Relaxed structures from a DFT study of these cases:
- Ag on Ni's site in Ni2Al3 (P-3m1)
- Ag on Al's site in Ni2Al3 (P-3m1)
- dissolved Ag in Ni2Al3 (P-3m1)
- Ag migration by the vacancy mechanism in Ni2Al3 (P-3m1)

They can include metastable forms and reference structures, such as a clean host or a free molecule. Learned potentials proposed many of the starting structures, and made any amorphous part.

The perfect supercell (54 Al and 36 Ni atoms), relaxed in r2SCAN:
90
Lattice="-6.0075 3.4684 -9.7371 -6.0075 -3.4684 9.7371 0 6.9369 9.7371" pbc="T T T"
Al -6.013 3.469 -4.866
Ni -8.016 2.313 -4.153
Ni -4.011 2.313 -4.153
Ni -6.013 5.782 -4.153
Al -10.018 1.157 -3.152
Al -6.013 1.157 -3.152
Al -2.008 1.157 -3.152
Al -8.016 4.625 -3.152
Al -4.011 4.625 -3.152
Al -6.013 8.094 -3.152
Al -8.016 2.313 -1.711
Al -4.011 2.313 -1.711
Al -6.013 5.782 -1.711
Ni -10.018 1.157 -0.709
Ni -6.013 1.157 -0.709
Ni -2.008 1.157 -0.709
Ni -8.016 4.625 -0.709
Ni -4.011 4.625 -0.71
Ni -6.013 8.094 -0.71
Al -8.016 0.001 0.003
Al -4.011 0.001 0.003
Al -0.006 0.001 0.003
Al -6.013 3.469 0.003
Al -2.008 3.469 0.003
Al -4.011 6.938 0.003
Ni -8.016 2.313 0.715
Ni -4.011 2.313 0.715
Ni -6.013 5.782 0.715
Al -10.018 1.157 1.717
Al -6.013 1.157 1.717
Al -2.008 1.157 1.717
Al -8.016 4.625 1.717
Al -4.011 4.625 1.717
Al -6.013 8.094 1.717
Al -8.016 2.313 3.158
Al -4.011 2.313 3.158
Al -6.013 5.781 3.158
Ni -10.018 1.157 4.159
Ni -6.013 1.157 4.159
Ni -2.008 1.157 4.159
Ni -8.016 4.625 4.159
Ni -4.011 4.625 4.159
Ni -6.013 8.094 4.159
Al -8.016 0.001 4.872
Al -4.011 0.001 4.872
Al -10.018 3.469 4.872
Al -6.013 3.469 4.871
Al -2.008 3.469 4.872
Al -8.016 6.938 4.872
Al -4.011 6.938 4.872
Ni -6.013 -1.155 5.584
Ni -8.016 2.313 5.584
Ni -4.011 2.313 5.584
Ni -10.018 5.782 5.584
Ni -6.013 5.782 5.584
Ni -2.008 5.781 5.584
Al -6.013 1.157 6.585
Al -8.016 4.625 6.585
Al -4.011 4.625 6.585
Al -6.013 -1.155 8.026
Al -8.016 2.313 8.026
Al -4.011 2.314 8.026
Al -10.018 5.782 8.026
Al -6.013 5.782 8.026
Al -2.008 5.782 8.026
Ni -6.013 1.157 9.027
Ni -8.016 4.626 9.028
Ni -4.011 4.625 9.028
Al -4.011 0.001 9.74
Al -6.013 3.469 9.74
Al -2.008 3.469 9.74
Ni -6.013 -1.155 10.453
Ni -8.016 2.313 10.453
Ni -4.011 2.313 10.453
Ni -10.018 5.782 10.453
Ni -6.013 5.782 10.453
Ni -2.008 5.782 10.453
Al -6.013 1.157 11.454
Al -8.016 4.625 11.454
Al -4.011 4.625 11.454
Al -6.013 -1.155 12.895
Al -8.015 2.313 12.895
Al -4.011 2.313 12.895
Al -10.018 5.782 12.895
Al -6.013 5.782 12.895
Al -2.008 5.781 12.895
Ni -6.013 1.157 13.896
Ni -8.016 4.626 13.896
Ni -4.011 4.625 13.896
Al -6.013 3.469 14.609
